Computed values

Al2STe2 (space group I41md) / HSE / formation enthalpy -0.7 eV per atom
trigonal ZrLiNaF₆ (space group P312) / PET-MAD-S 1.6 (machine-learned potential) / formation enthalpy -3.7 eV per atom
CsRbZn2Bi2 (space group P4mm) / MACE-MPA-0 (machine-learned potential) / formation enthalpy -0.3 eV per atom
tetragonal HgLi₂Se₂ (space group I4/mmm) / PET-OMat-S (machine-learned potential) / formation enthalpy -0.7 eV per atom